According to r²SCAN, Pd at an interstitial site (Pd_{i}) in Sc4C3 (I-43d) has a lattice volume expansion due to a single palladium interstitial of 30.5 Å3 and a change in total cell magnetisation on addition of one palladium atom of 0.00 Bohr magnetons.